PBEsol+DMFT run on CrCo2 (space group Immm) finished: largest paramagnetic-state d-shell local moment at long times = 0.325 μ_B, maximum equal-time d-shell moment = 2.028 μ_B, quasiparticle mass renormalisation = 1.571
PBEsol+DMFT run on RuSn (space group Pm-3m) finished: largest paramagnetic-state d-shell local moment at long times = 0.067 μ_B, maximum equal-time d-shell moment = 1.431 μ_B, quasiparticle mass renormalisation = 1.146
PBEsol+DMFT run on Hf2V (space group P4/nmm) finished: largest paramagnetic-state d-shell local moment at long times = 0.302 μ_B, maximum equal-time d-shell moment = 1.931 μ_B, quasiparticle mass renormalisation = 1.131
PBEsol+DMFT run on ScTiFeRe3 (space group R3m) finished: largest paramagnetic-state d-shell local moment at long times = 1.326 μ_B, maximum equal-time d-shell moment = 2.139 μ_B, quasiparticle mass renormalisation = 1.853